Simulation summary

With PBEsol, we obtain for a Ga_Si (q = 0) center in Ga2CdSiO6 (P-3m1) (periodic cell with 40 atoms) a largest local spin magnetic moment μ_spin of 0.102 μB.
Calculations on a slab model of the (100) surface of MnKF3 (t ≈ 9 Å, outermost F atoms replaced with H) with PBEsol yield a largest local spin magnetic moment μ_spin of 4.335 μB.